crystal & system & method & remark & activation barrier from the adsorbed state [eV] & energy of the transition state with respect to the separated reactants [eV] \\
\hline
amorphous SiO$_{2}$ after drying, with exposed, strained Si and a free OH coverage of 1.4 per nm² & reaction Si3H8 → SiH2(SiH3)* + SiH3* (opening one of the surface's Si-O bonds), 1.45 nm² of surface per supercell & rev-vdW-DF2//r²SCAN+rVV10 & r2SCAN+rVV10 missed its lab check on barriers; one patch of a glass that a learned potential made; the slab has a lower form & 1.06 & 0.54 \\
bare Si(100), with buckled dimers (p(2×2)) & reaction SiCl4 → SiCl3* + Cl*, 1.18 nm² cell & r²SCAN+rVV10 & this method missed its lab check on barriers; a lower path may exist; the path was followed in a higher electronic state & 0.35 & -0.07 \\